Simulation summary

## clean TiN(100) surface, tricarbonyl(cycloheptatriene)molybdenum adsorbed on a full inhibitor layer of acetylacetone (enol) (bound by Hacac → C5H7O2* + ½ H2; 3.4 per nm²), less one molecule per cell,, surface cell area 1.78 nm²
optB88-vdW//r2SCAN+rVV10 results
remark: not checked against measurements
adsorption energy of the intact molecule, negative when bound: -0.68 eV

## clean (110) facet of Cu, MoO2Cl2 adsorbed on a full inhibitor layer of aniline (bound by aniline → C6H6N* + ½ H2; 3.7 per nm²), less one molecule per cell,, surface cell area 1.08 nm²
rev-vdW-DF2//r2SCAN+rVV10 results
remark: not checked against measurements
adsorption energy of the intact molecule, negative when bound: -2.14 eV

## a-SiO₂ (4.1 OH/nm²), bis(ethylcyclopentadienyl)ruthenium adsorbed on a full inhibitor layer of octylphosphonic acid (bound by OctPO3H2 + OH* → PC8H18O3* + H2O; 4.1 per nm²), surface cell area 1.45 nm²
rev-vdW-DF2//r2SCAN+rVV10 results
remark: not checked against measurements; one patch of a glass that a learned potential made; the slab has a lower form
adsorption energy of the intact molecule, negative when bound: -0.58 eV

## O-precovered W(110) (θ = 0.5 ML, threefold hollows, 2×1 structure), bis(ethylcyclopentadienyl)ruthenium adsorbed, surface cell area 1.13 nm²
r2SCAN+rVV10 results
remark: not checked against measurements
adsorption energy of the intact molecule, negative when bound: -1.05 eV

## hydroxylated m-HfO₂(-111) (2.3 terminal OH/nm², 2.3 bridging OH/nm²), HfCl4 adsorbed on a full inhibitor layer of aniline (bound by aniline + OH* → C6H6N* + H2O; 4.6 per nm²), less one molecule per cell,, surface cell area 1.31 nm²
HSE06-D3(BJ)//r2SCAN+rVV10 results
remark: not checked against measurements
adsorption energy of the intact molecule, negative when bound: -0.79 eV

## clean (0001) facet of Ru, bis(cyclopentadienyl)cobalt adsorbed on a full inhibitor layer of acetic acid (bound by AcOH → C2H3O2* + ½ H2; 7.6 per nm²), less one molecule per cell,, surface cell area 1.57 nm²
optB88-vdW//r2SCAN+rVV10 results
remark: not checked against measurements
adsorption energy of the intact molecule, negative when bound: -0.55 eV